Relaxed structures from a DFT study of these cases:
- an O vacancy with added N near the interface of amorphous ZrO2 on amorphous Al2O3
- an O vacancy near the interface of amorphous ZrO2 on amorphous Al2O3

They can include metastable forms and reference structures, such as a clean host or a free molecule. Learned potentials proposed many of the starting structures, and made any amorphous part.

A periodic cell (Al52NO157Zr40, charge +2, net moment 1 μB), relaxed in r2SCAN:
250
Lattice="11 0 0 0 11 0 0 0 23.5601" pbc="T T T"
O 0.701 4.515 0.138
Zr 0.006 6.563 0.148
Al 3.268 7.139 0.091
Zr 4.612 2.245 0.416
Zr 1.104 9.461 0.391
O 9.613 3.088 0.513
O 7.063 7.268 0.501
O 2.306 0.139 0.601
O 3.714 5.409 0.552
Zr 8.133 1.783 0.845
O 10.086 8.286 1.047
Zr 8.026 8.923 1.077
Zr 4.466 9.982 1.067
O 1.662 7.542 1.278
O 4.362 7.769 1.43
O 8.596 10.928 1.444
O 7.421 4.982 1.55
O 0.848 1.931 1.672
O 6.301 9.826 1.786
Zr 5.328 5.785 1.873
O 4.336 1.062 1.997
O 4.989 3.658 2.003
Zr 0.015 3.795 2.142
O 10.195 5.858 2.106
O 0.752 9.785 2.414
O 6.969 1.601 2.619
Zr 2.075 0.583 2.784
O 3.328 9.852 2.753
O 1.618 4.306 3.084
Zr 10.607 8.046 3.057
O 8.483 8.91 3.129
Zr 8.292 5.312 3.327
Zr 2.93 7.905 3.254
O 3.914 6.125 3.372
O 6.646 6.657 3.39
O 9.491 3.569 3.534
Zr 7.409 10.749 3.488
Zr 5.174 2.363 3.565
O 1.198 7.056 3.923
O 3.277 1.601 4.12
O 9.078 0.718 4.2
O 6.962 3.92 4.224
O 9.346 6.917 4.403
O 0.988 0.71 4.508
O 6.016 9.484 4.463
Zr 2.681 4.95 4.612
O 4.426 3.877 4.708
Zr 7.434 7.892 4.886
Zr 8.362 2.501 4.993
O 10.85 8.939 4.994
O 6.497 1.388 5.135
O 3.366 8.299 5.215
Zr 10.393 10.815 5.523
O 8.408 9.673 5.632
O 1.842 3.346 5.665
O 7.436 5.982 5.824
Zr 2.366 1.363 6.009
Zr 5.806 4.698 6.03
Zr 10.868 7.096 6.036
O 4.191 0.323 6.149
O 1.548 5.86 6.141
Zr 4.754 9.364 6.122
O 10.1 5.119 6.241
O 10.02 1.974 6.284
O 4.132 5.867 6.426
O 7.64 3.399 6.712
O 6.485 8.289 6.7
O 1.29 10.829 6.805
Zr 0.637 4.077 7.127
O 4.801 3.165 7.207
Zr 5.762 1.36 7.267
O 1.087 8.044 7.447
O 7.786 0.78 7.635
Zr 8.43 5.207 7.562
Zr 2.848 6.836 7.643
Zr 7.776 9.689 7.572
O 9.884 10.411 7.599
O 9.399 7.262 7.657
O 1.367 2.3 7.909
O 5.765 10.356 7.929
O 6.366 5.138 8.091
O 3.79 8.659 8.091
Zr 9.538 1.624 8.256
O 9.918 3.737 8.417
Zr 0.684 9.81 8.423
O 1.444 5.402 8.514
O 3.689 0.967 8.584
Zr 5.034 4.011 9.106
O 6.043 2.087 9.216
O 3.977 5.934 9.349
Zr 4.167 10.201 9.441
O 8.188 9.062 9.491
O 10.934 0.721 9.552
O 8.57 5.582 9.601
Zr 2.137 1.759 9.705
O 2.086 10.397 9.832
O 3.115 3.575 9.865
Zr 9.488 7.396 9.871
O 0.011 8.726 10.078
O 8.908 2.183 10.165
O 2.192 7.363 10.321
Zr 1.954 5.292 10.435
O 0.726 3.642 10.587
Zr 9.597 4.066 10.623
O 5.902 10.483 10.637
O 5.603 3.661 11.039
Zr 4.268 7.127 11.011
Zr 5.867 1.562 11.146
O 10.73 6.025 11.059
O 3.755 9.081 11.249
O 3.865 1.237 11.257
Zr 7.552 9.633 11.373
Zr 10.193 0.934 11.496
O 6.033 5.978 11.545
Zr 1.558 9.004 11.532
O 1.353 1.455 11.707
O 8.637 7.835 11.668
O 8.082 0.494 11.908
N 6.208 7.175 12.141
O 8.339 4.45 12.176
O 3.256 5.944 12.207
O 10.237 2.75 12.345
Al 0.955 3.162 12.345
O 10.905 10.159 12.296
Al 6.604 4.218 12.351
Al 2.865 1.215 12.787
Al 10.879 6.291 12.842
O 6.606 2.381 12.891
O 1.184 7.508 13.021
O 0.833 4.803 13.129
Al 7.776 7.392 13.258
O 7.38 9.195 13.325
O 2.147 10.494 13.295
O 2.337 2.887 13.466
Al 8.069 1.502 13.594
O 9.263 6.32 13.716
O 4.31 0.681 13.814
Al 2.794 6.662 13.83
O 9.757 0.787 13.858
O 6.716 4.859 14.005
Al 0.31 10.728 14.044
O 3.594 8.258 14.114
Al 8.492 4.658 14.181
Al 3.573 10.047 14.361
O 8.663 2.926 14.538
O 7.04 0.55 14.719
O 4.447 6.006 14.657
Al 1.607 4.086 14.793
Al 5.472 1.366 14.939
Al 6.971 9.778 14.923
O 0.858 1.244 15.014
O 6.874 7.402 14.967
Al 10.244 2.188 15.076
O 2.003 5.836 15.238
Al 4.981 7.657 15.186
Al 5.505 4.786 15.277
O 10.88 3.906 15.423
O 5.247 9.582 15.367
O 10.843 9.705 15.402
O 5.272 3.041 15.48
O 2.995 10.74 15.892
O 8.459 5.283 15.997
O 8.274 9.259 15.971
O 2.405 3.171 16.14
Al 2.175 1.32 16.196
Al 8.249 7.399 16.197
O 10.022 7.138 16.407
O 9.701 1.302 16.524
Al 10.262 5.22 16.599
Al 9.395 10.507 16.587
Al 0.1 8.514 16.687
O 5.198 0.936 16.753
O 4.444 7.551 16.866
Al 2.221 6.248 16.988
O 5.901 4.937 17.077
Al 4.367 10.332 17.067
Al 5.515 2.615 17.244
O 1.67 7.942 17.32
O 7.263 2.88 17.542
Al 7.691 4.688 17.531
O 0.714 5.514 17.543
O 7.395 7.231 17.746
Al 8.576 1.747 17.778
O 10.409 9.753 17.832
O 8.069 0.074 17.852
O 2.506 1.524 17.904
Al 2.557 3.376 17.939
O 3.221 5.208 18.02
O 9.58 4.366 18.09
Al 5.683 7.789 18.059
O 5.656 9.569 18.148
O 3.07 10.096 18.366
O 4.416 3.176 18.545
Al 4.916 5.068 18.626
Al 2.199 8.683 18.855
Al 7.047 10.254 18.981
O 1.183 3.553 19.111
Al 0.171 5.06 19.227
O 7.636 5.139 19.272
Al 2.69 0.515 19.445
O 9.154 2.106 19.37
O 5.343 6.674 19.368
Al 8.034 6.952 19.506
Al 10.727 10.395 19.452
O 0.876 0.656 19.747
O 9.767 6.861 19.669
Al 8.829 3.874 19.81
O 7.683 8.827 19.765
O 0.737 9.005 19.83
O 1.162 6.258 20.143
O 3.081 7.937 20.157
O 6.707 0.47 20.282
O 2.764 2.026 20.441
Al 1.005 2.333 20.39
O 5.322 4.479 20.401
Al 3.979 3.247 20.575
Al 0.05 7.571 20.591
O 9.45 10.799 20.575
Al 8.275 1.319 20.749
O 10.288 4.269 20.739
O 3.74 10.65 20.761
Al 2.705 6.329 21.014
O 7.858 3.087 21.105
Al 5.697 6.097 21.184
O 7.278 6.931 21.231
O 2.976 4.538 21.348
Al 3.952 8.894 21.402
Al 5.268 0.295 21.451
Al 7.234 8.668 21.471
O 5.064 2.251 21.593
O 5.658 9.376 21.695
Al 6.379 3.461 21.882
O 4.31 6.966 21.953
O 0.43 2.411 22.091
O 0.059 8.085 22.297
Al 9.515 10.627 22.331
O 8.449 1.009 22.509
Al 10.323 3.851 22.552
O 6.313 5.068 22.605
O 8.396 9.296 22.619
O 1.928 6.359 22.654
O 9.382 5.503 22.935
Al 2.464 4.548 23.111
O 3.093 8.932 23.052
O 0.05 10.964 23.083
O 5.069 0.349 23.227
O 2.733 2.771 23.432
Al 1.245 1.521 23.494
O 6.569 2.688 23.528
Al 7.705 5.734 23.478

A periodic cell (Al52NO157Zr40, charge +1), relaxed in r2SCAN:
250
Lattice="11 0 0 0 11 0 0 0 23.5601" pbc="T T T"
O 0.706 4.505 0.112
Zr 0.015 6.548 0.136
Al 3.309 7.119 0.063
Zr 1.11 9.463 0.335
Zr 4.622 2.243 0.427
O 2.312 0.142 0.55
O 9.613 3.083 0.501
O 3.735 5.394 0.54
O 7.047 7.234 0.492
Zr 8.129 1.777 0.807
O 10.037 8.269 0.989
Zr 4.451 9.985 1.04
Zr 7.996 8.904 1.05
O 1.609 7.553 1.296
O 4.357 7.754 1.425
O 8.575 10.918 1.401
O 0.844 1.93 1.649
O 7.438 4.965 1.571
O 6.281 9.802 1.764
Zr 5.36 5.762 1.871
O 4.338 1.04 1.989
O 4.995 3.642 2.017
Zr 0 3.8 2.137
O 10.214 5.841 2.074
O 0.699 9.836 2.324
O 6.958 1.602 2.566
O 3.28 9.834 2.697
Zr 2.049 0.58 2.764
O 1.637 4.3 3.028
Zr 10.597 8.104 2.97
O 8.497 8.926 3.104
Zr 2.967 7.884 3.231
Zr 8.295 5.323 3.379
O 3.938 6.098 3.365
O 6.657 6.673 3.371
Zr 7.399 10.771 3.436
Zr 5.189 2.328 3.59
O 9.519 3.586 3.584
O 1.192 7.049 3.923
O 3.28 1.573 4.108
O 9.059 0.675 4.206
O 6.966 3.904 4.218
O 9.416 6.937 4.356
O 0.976 0.698 4.481
O 6.068 9.537 4.457
Zr 2.721 4.87 4.572
O 4.44 3.836 4.732
Zr 7.473 7.921 4.888
O 10.919 9.001 4.863
Zr 8.361 2.469 5.014
O 6.509 1.395 5.11
O 3.41 8.357 5.13
O 1.767 3.335 5.623
Zr 10.385 10.803 5.555
O 7.553 5.962 5.722
O 8.485 9.579 5.727
Zr 0.126 7.123 5.797
Zr 2.339 1.361 5.988
Zr 5.854 4.731 6.005
O 1.712 5.843 6.105
Zr 4.774 9.413 6.133
O 4.179 0.381 6.256
O 10.027 1.912 6.282
O 10.237 5.37 6.439
O 4.229 5.908 6.429
O 7.762 3.445 6.715
O 6.466 8.264 6.654
O 1.286 10.828 6.804
O 4.917 3.212 7.205
Zr 0.745 4.112 7.214
O 1.037 8.005 7.39
Zr 5.778 1.35 7.466
Zr 8.481 5.236 7.567
O 9.918 10.388 7.617
O 7.789 0.728 7.676
Zr 2.911 6.858 7.652
Zr 7.835 9.536 7.669
O 1.578 2.325 7.921
O 8.982 7.499 7.917
O 3.7 8.729 7.938
O 5.817 10.301 7.944
O 6.429 5.257 7.999
Zr 9.54 1.573 8.265
O 10.029 3.705 8.402
O 1.586 5.415 8.525
Zr 0.718 9.789 8.454
O 3.921 0.969 8.809
Zr 5.133 4.135 9.056
O 6.14 2.313 9.29
O 4.103 6.019 9.371
O 10.986 0.712 9.535
Zr 4.267 10.061 9.5
O 8.592 5.505 9.594
Zr 2.25 1.751 9.776
O 3.243 3.63 9.803
O 8.423 9.415 9.753
O 2.155 10.386 9.83
Zr 9.34 7.44 9.905
O 5.759 8.548 10.05
O 0.009 8.65 10.048
O 8.94 2.181 10.128
O 2.305 7.401 10.239
Zr 2.182 5.327 10.474
O 0.844 3.739 10.63
Zr 9.681 4.042 10.604
O 5.718 10.942 10.766
Zr 4.472 7.31 10.96
O 5.709 4.041 11.095
O 10.58 6.123 11.1
Zr 5.697 1.893 11.285
Zr 7.153 9.667 11.267
O 3.746 1.612 11.449
O 7.773 7.479 11.427
O 3.672 9.111 11.449
Zr 10.122 0.845 11.475
Zr 1.545 8.959 11.546
O 1.304 1.431 11.734
O 8.085 0.465 11.947
N 6.503 6.765 11.966
O 8.402 4.451 12.187
Al 6.719 4.902 12.179
O 3.378 5.96 12.181
O 10.22 2.715 12.27
Al 0.919 3.162 12.348
O 10.884 10.074 12.29
Al 2.759 1.235 12.899
Al 10.836 6.292 12.85
O 1.199 7.453 12.99
O 6.392 2.119 13.144
O 0.74 4.799 13.162
O 7.293 9.133 13.275
O 2.082 10.471 13.339
Al 7.602 7.355 13.375
O 2.248 2.908 13.523
Al 8.048 1.374 13.583
O 9.18 6.423 13.682
O 9.786 0.752 13.844
Al 2.819 6.616 13.787
O 4.207 0.653 13.889
O 6.717 4.839 13.963
Al 0.299 10.684 14.034
Al 8.483 4.581 14.135
O 3.535 8.231 14.171
Al 3.513 10.024 14.396
O 8.647 2.854 14.486
O 4.454 5.99 14.648
Al 5.556 1.451 14.712
O 7.082 0.461 14.808
Al 1.563 4.079 14.816
Al 6.93 9.715 14.921
O 0.854 1.206 15.034
O 6.795 7.378 15.023
Al 10.232 2.14 15.061
Al 5.51 4.761 15.247
O 2.014 5.816 15.227
Al 4.898 7.637 15.24
O 10.838 3.873 15.432
O 5.21 9.52 15.401
O 10.816 9.661 15.391
O 5.242 3.036 15.486
O 8.265 9.191 15.941
O 2.937 10.679 15.94
O 8.453 5.252 15.963
Al 2.177 1.294 16.207
O 2.37 3.155 16.157
Al 8.242 7.356 16.197
O 10.014 7.1 16.418
O 9.676 1.261 16.505
Al 10.26 5.197 16.597
Al 9.366 10.464 16.552
O 5.191 0.897 16.738
Al 0.086 8.486 16.683
O 4.36 7.472 16.912
Al 2.254 6.24 16.978
O 5.902 4.956 17.052
Al 4.364 10.338 17.056
Al 5.49 2.542 17.209
O 1.653 7.923 17.323
O 7.242 2.861 17.51
Al 7.673 4.663 17.502
O 0.729 5.492 17.527
Al 8.535 1.704 17.741
O 7.377 7.207 17.741
O 8.043 0.029 17.824
O 10.384 9.73 17.818
O 2.512 1.511 17.916
Al 2.551 3.362 17.937
O 3.216 5.177 18.037
O 9.579 4.361 18.082
Al 5.65 7.742 18.055
O 5.63 9.516 18.142
O 3.078 10.081 18.387
O 4.429 3.155 18.538
Al 4.924 5.028 18.608
Al 2.196 8.67 18.842
Al 7.021 10.221 18.955
O 1.175 3.536 19.11
Al 0.168 5.043 19.209
O 7.626 5.114 19.249
O 9.128 2.08 19.328
Al 2.686 0.499 19.445
O 5.33 6.635 19.372
Al 10.716 10.38 19.428
Al 8.028 6.93 19.487
O 0.867 0.639 19.741
O 9.762 6.844 19.656
O 7.685 8.812 19.745
Al 8.82 3.849 19.78
O 0.729 8.992 19.812
O 1.151 6.235 20.148
O 3.07 7.921 20.154
O 6.693 0.445 20.257
O 2.756 2.01 20.445
Al 0.999 2.315 20.38
O 5.333 4.448 20.409
Al 3.978 3.226 20.563
Al 0.045 7.558 20.573
O 9.441 10.784 20.555
Al 8.261 1.298 20.715
O 10.274 4.244 20.721
O 3.731 10.639 20.774
Al 2.703 6.312 21.002
O 7.848 3.063 21.076
Al 5.703 6.075 21.175
O 7.275 6.918 21.206
O 2.981 4.527 21.34
Al 5.266 0.289 21.442
Al 7.229 8.652 21.443
Al 3.953 8.883 21.385
O 5.062 2.227 21.578
O 5.655 9.361 21.683
Al 6.371 3.452 21.85
O 4.32 6.952 21.943
O 0.431 2.404 22.08
O 0.075 8.077 22.278
Al 9.5 10.615 22.312
O 8.436 0.999 22.478
Al 10.324 3.844 22.534
O 6.331 5.054 22.597
O 8.378 9.285 22.598
O 1.948 6.357 22.657
O 9.384 5.491 22.919
O 3.103 8.913 23.042
Al 2.474 4.538 23.106
O 0.039 10.958 23.051
O 5.09 0.347 23.22
O 2.745 2.767 23.427
Al 1.254 1.526 23.475
O 6.566 2.691 23.505
Al 7.715 5.699 23.495

A periodic cell (Al52NO157Zr40, charge -1), relaxed in r2SCAN:
250
Lattice="11 0 0 0 11 0 0 0 23.5601" pbc="T T T"
Al 3.311 7.122 0.015
O 0.74 4.493 0.103
Zr 0.062 6.538 0.123
Zr 4.647 2.284 0.414
Zr 1.153 9.454 0.362
O 2.358 0.145 0.545
O 9.648 3.086 0.491
O 3.747 5.397 0.501
O 7.155 7.24 0.533
Zr 8.151 1.82 0.804
Zr 4.52 9.981 0.955
O 10.143 8.248 1.085
Zr 8.107 8.887 1.111
O 1.725 7.544 1.179
O 4.43 7.763 1.333
O 8.617 10.959 1.46
O 0.884 1.902 1.649
O 7.501 4.94 1.552
O 6.334 9.792 1.736
Zr 5.384 5.77 1.835
O 4.383 1.112 1.987
O 5.048 3.693 1.965
O 10.305 5.812 2.08
Zr 0.043 3.774 2.157
O 0.86 9.757 2.383
O 7.028 1.694 2.6
O 3.426 9.895 2.636
Zr 2.127 0.579 2.753
O 1.65 4.265 3.063
Zr 3.084 7.928 3.136
Zr 10.782 7.904 3.065
O 8.505 8.969 3.188
O 4.019 6.14 3.331
Zr 8.309 5.282 3.365
O 6.699 6.652 3.352
Zr 7.407 10.825 3.361
Zr 5.164 2.435 3.6
O 9.506 3.513 3.561
O 1.448 6.925 3.709
O 3.276 1.63 4.106
O 6.974 3.955 4.256
O 9.425 6.862 4.319
O 0.976 0.735 4.476
O 8.941 0.519 4.556
O 4.376 3.982 4.629
Zr 2.582 5.132 4.611
O 6.229 9.672 4.561
Zr 7.441 7.928 4.876
O 0.094 8.858 4.882
O 3.524 8.437 5.021
O 6.405 1.527 5.131
Zr 8.346 2.494 5.112
Zr 10.565 10.656 5.534
O 1.812 3.478 5.634
O 7.44 6.043 5.819
Zr 2.338 1.475 5.998
Zr 5.731 4.815 5.96
O 8.884 8.896 6.033
O 1.328 6.015 6.112
O 4.126 0.433 6.232
Zr 10.486 7.205 6.249
Zr 4.721 9.456 6.205
O 10.079 2.224 6.331
O 9.938 5.191 6.344
O 3.956 5.921 6.406
O 6.436 8.367 6.676
O 7.57 3.441 6.754
O 1.322 10.874 6.792
O 4.749 3.254 7.093
Zr 0.564 4.137 7.103
Zr 5.75 1.447 7.328
O 7.818 0.805 7.46
O 0.871 8.125 7.492
Zr 7.794 9.697 7.631
O 9.945 10.533 7.583
Zr 8.297 5.186 7.721
Zr 2.656 6.918 7.69
O 1.476 2.383 7.896
O 3.603 8.804 7.92
O 5.794 10.434 7.922
O 6.253 5.327 7.975
O 9.287 7.074 7.994
Zr 9.555 1.626 8.236
O 9.875 3.827 8.515
O 1.443 5.379 8.491
Zr 0.774 9.904 8.523
O 3.84 1.016 8.795
Zr 4.909 4.165 8.953
O 6.086 2.375 9.121
O 3.965 6.059 9.372
O 0.035 0.781 9.519
O 8.305 9.281 9.499
Zr 4.287 10.086 9.555
Zr 2.215 1.804 9.762
O 3.132 3.673 9.825
O 8.218 5.472 9.897
O 2.178 10.424 9.911
O 5.723 8.608 9.99
O 8.885 2.101 10.099
O 2.042 7.45 10.1
Zr 9.482 7.48 10.057
O 10.933 8.863 10.104
Zr 2.029 5.425 10.475
O 5.818 0.02 10.693
O 0.792 3.722 10.666
Zr 9.655 3.944 10.662
O 5.759 4.119 10.853
Zr 4.611 7.213 11.038
Zr 5.697 1.986 11.119
O 10.638 6.058 11.091
Zr 7.165 9.569 11.237
O 3.775 1.678 11.432
Al 7.025 5.201 11.374
O 3.677 9.044 11.439
Zr 10.201 0.735 11.471
Zr 1.591 8.912 11.584
O 1.341 1.429 11.749
O 8.59 7.99 11.736
O 8.253 0.257 11.95
N 6.274 6.714 12
O 3.171 6.028 12.135
O 10.196 2.619 12.24
O 8.361 4.394 12.185
Al 0.9 3.135 12.374
O 0.021 10.09 12.356
Al 2.806 1.236 12.886
O 6.553 2.072 12.929
Al 10.745 6.261 12.905
O 1.107 7.444 13.025
O 0.641 4.745 13.209
Al 7.528 7.366 13.189
O 6.922 9.155 13.226
O 2.164 10.507 13.425
Al 8.156 1.313 13.532
O 2.244 2.9 13.548
O 9.093 6.318 13.711
O 4.313 0.651 13.795
Al 2.776 6.619 13.802
O 9.847 0.714 13.89
Al 8.311 4.53 14.084
O 6.623 4.662 14.098
Al 0.379 10.691 14.095
O 3.549 8.229 14.182
Al 5.673 1.563 14.394
Al 3.621 10.051 14.442
O 8.689 2.817 14.455
O 4.35 5.896 14.666
O 7.061 0.487 14.776
Al 1.53 4.09 14.837
Al 6.87 9.714 14.896
O 6.768 7.364 14.954
O 0.875 1.215 15.104
Al 10.239 2.126 15.112
O 1.935 5.841 15.227
Al 4.911 7.544 15.195
Al 5.405 4.623 15.253
O 10.864 9.648 15.42
O 10.863 3.815 15.526
O 5.195 9.525 15.499
O 5.205 2.8 15.579
O 8.265 9.175 15.842
O 8.457 5.234 16.011
O 3.116 10.857 15.954
Al 8.225 7.283 16.091
Al 2.22 1.372 16.22
O 2.422 3.22 16.167
O 10.006 7.084 16.397
O 9.66 1.219 16.523
Al 9.351 10.419 16.546
Al 10.253 5.181 16.61
Al 0.074 8.451 16.691
O 4.315 7.359 16.865
Al 2.286 6.254 16.968
O 5.837 4.884 17.06
Al 4.379 10.324 17.176
Al 5.51 2.42 17.335
O 1.645 7.918 17.33
O 7.258 2.855 17.544
Al 7.619 4.666 17.488
O 0.746 5.494 17.524
O 5.321 0.746 17.554
O 7.361 7.179 17.683
Al 8.515 1.653 17.753
O 10.361 9.687 17.828
O 8.036 10.972 17.815
O 2.492 1.564 17.933
Al 2.539 3.406 17.956
Al 5.62 7.63 17.995
O 9.633 4.365 18.137
O 3.196 5.193 18.087
O 5.542 9.346 18.22
O 2.984 10.078 18.37
O 4.401 3.174 18.601
Al 4.907 4.99 18.625
Al 2.154 8.658 18.854
Al 6.89 10.248 18.897
O 1.186 3.539 19.144
Al 0.164 5.029 19.192
O 7.629 5.123 19.235
O 9.136 2.051 19.326
Al 2.699 0.507 19.424
O 5.329 6.588 19.363
Al 8.009 6.971 19.449
Al 10.706 10.371 19.421
O 0.868 0.628 19.728
O 9.732 6.886 19.663
O 7.655 8.856 19.72
Al 8.829 3.843 19.759
O 0.714 8.99 19.842
O 1.129 6.241 20.134
O 3.076 7.913 20.129
O 6.715 0.425 20.288
Al 1.007 2.293 20.381
O 5.367 4.434 20.447
O 2.757 1.978 20.482
Al 3.988 3.201 20.543
Al 0.021 7.554 20.585
O 9.466 10.779 20.581
Al 8.275 1.28 20.721
O 10.271 4.237 20.733
O 3.781 10.627 20.729
Al 2.706 6.298 20.948
O 7.855 3.052 21.059
Al 5.728 6.082 21.166
O 7.28 6.955 21.192
O 2.993 4.518 21.299
Al 3.983 8.876 21.347
Al 5.286 0.303 21.433
Al 7.257 8.696 21.43
O 5.076 2.229 21.573
O 5.669 9.364 21.745
Al 6.382 3.475 21.824
O 4.332 6.951 21.911
O 0.444 2.386 22.081
O 0.06 8.069 22.294
Al 9.53 10.618 22.328
O 8.466 1.002 22.495
Al 10.355 3.841 22.527
O 6.369 5.079 22.604
O 1.958 6.338 22.598
O 8.409 9.288 22.635
O 9.426 5.495 22.919
O 3.12 8.929 22.992
Al 2.493 4.538 23.067
O 0.061 10.948 23.087
O 5.139 0.392 23.212
O 2.762 2.77 23.41
Al 1.283 1.518 23.471
O 6.597 2.713 23.484
Al 7.765 5.703 23.493
